First-principles data

CuZnO2 [P3m1] was studied in MACE-MPA-0 (machine-learned potential), where its arithmetic mean of the Voigt and Reuss shear moduli equals 23.15 GPa, its Hill-averaged Young's modulus equals 65.43 GPa, its stiffness matrix element C11 equals 164.2 GPa, its stiffness matrix element C12 equals 123.4 GPa, its stiffness matrix element C13 equals 96.87 GPa and its stiffness matrix element C33 equals 173.0 GPa.